Calculated properties

Calculations on NiOsSc2 in P4/mmm with PET-OMat-S (machine-learned potential) yield a volume per atom of 16.4 Å³/atom.
With hybrid DFT (HSE06), we obtain for GeO5Sc2Zn in P3m1 a calculated band gap E_g of 2.82 eV.